the intermediate in the aqueous cleavage of the Mo-N bond of MoO2(OH)-NHMoO2OH (a cluster model of the oxidised surface of a nitride of Mo) by F⁻ (3 further explicit waters, etchant at 1 mol/L, a path on which the metal first binds the new group; at this point: with the bond whole and a new group other than water on the metal) was studied in B3LYP-D4/C-PCM, where its internuclear distance of the scissile Mo–N bond to the leaving group equals 2.431 Å, its Mo–F bond distance (new bond) equals 1.953 Å and its angle subtended at the central atom by the added group and the leaving group equals 75 °.